Within DFT (PBEsol), Ti4Mn2BeOs (P4/mmm) (remark: doubtful: it includes the strain energy of another functional's geometry) is found to have an E_mix (ref. Ti2MnOs and Ti2MnBe, both Fm-3m) of 20.35 meV atom⁻¹.